Computed values

The ligand transfer F* + Al(CH3)3 → CH3* + AlF(CH3)2, which hands CH3 to a top Al atom (originally bonded to 3 O and 3 F; already with 1 CH3 in place of as many F) on fluorinated α-Al2O3(0001), with 15.3 F per nm² (1.37 nm² cell) was studied in HSE06-D3(BJ)//r²SCAN+rVV10 (remark: not checked against measurements; a surface atom is also pulled from its site; other bonds change too; the product has a lower form), where its reaction energy ΔE = E(separated products) − E(separated reactants) equals 2.73 eV and its desorption energy (E_des) of the gas-phase product equals 2.42 eV.
Within RPBE on PBEsol geometries, Ar substituting for Mo at a ⟨100⟩ edge dislocation in Mo (Im-3m) (b = ⟨100⟩, line direction ⟨011⟩, slip plane (011), defect spacing of 8.9 Å along the line) (remark: the same calculation in r2SCAN missed its lab check in other metals) is found to have a binding energy to the dislocation (positive = attractive) of 3.30 eV.